Simulation summary

We ran r2SCAN+U on InO3V (space group R3c) and found that its bulk modulus is 190 GPa.
We ran r2SCAN+U on Lu4FeSbO10 (space group P21/c) and found that its bulk modulus is 147 GPa.
When As4Br2O12Sr3 (space group P-3) is calculated with r2SCAN+rVV10, the bulk modulus is 50 GPa.
When As2Au2NaY (space group Pnnm) is calculated with r2SCAN+rVV10, the bulk modulus is 75 GPa.